FeCrTe4 (space group P2/m) was studied in r2SCAN+rVV10, where its K0 equals 37 GPa.
Within r2SCAN, Rh₂CoGa (space group P4/mmm) is found to have a K0 of 216 GPa.
La₂MgZn₁₆ (space group R3m) was studied in r2SCAN, where its K0 equals 84 GPa.
Au₂TiTe₃ (space group C2/m) was studied in r2SCAN+rVV10, where its K0 equals 51 GPa.
Within r2SCAN, PtSnGe (space group F4̄3m) is found to have a K0 of 116 GPa.
Within r2SCAN+rVV10, C₆H₁₂CaO₁₂S₂ (space group P1̄) is found to have a K0 of 23 GPa.
Within r2SCAN, YbHCl (space group P4/nmm) is found to have a K0 of 49 GPa.
Within r2SCAN, AgCoSe₄ (space group P2/m) is found to have a K0 of 49 GPa.
Within r2SCAN, La₃MnInS₇ (space group P6₃) is found to have a K0 of 54 GPa.
CaY₂GaO (space group P4/mmm) was studied in r2SCAN, where its K0 equals 80 GPa.
LaY2Ni6 (space group P6/mmm) was studied in r2SCAN, where its K0 equals 104 GPa.
Nb₂RuB₂ (space group P4/mbm) was studied in r2SCAN, where its K0 equals 283 GPa.
Within r2SCAN, ZrAg2Zn3 (space group P4/mmm) is found to have a K0 of 107 GPa.
Within r2SCAN+rVV10, AgAlP₂S₆ (space group C2) is found to have a K0 of 36 GPa.
Within r2SCAN, Ag₆CuF₁₂ (space group R3̄) is found to have a K0 of 70 GPa.
Within r2SCAN, Hf3ZrCu2 (space group P4mm) is found to have a K0 of 124 GPa.